Calculated properties

- model 2 of the SiO2/Si(001) interface, Si dangling bond (backed by three Si, a model of the Pb1 centre) near the interface, 1.1 Å into the Si from interface 2, total charge +1, reaction: Si-H + H in a bond of the channel → bare Si + H2: r2SCAN (remark: one path at one site in one model; only H's modes are counted; the same calculation in HSE06 missed its lab check) zero-point energy of the transition state minus that of the reactant state, with hydrogen -0.068 eV, zero-point energy contribution to the forward reaction barrier for deuterium -0.048 eV, zero-point energy correction to the reverse barrier for hydrogen -0.022 eV, ZPE(transition state) − ZPE(final state) for deuterium -0.016 eV, ΔE_ZPE (reaction, H) -0.046 eV, ZPE correction to the reaction energy (D) -0.033 eV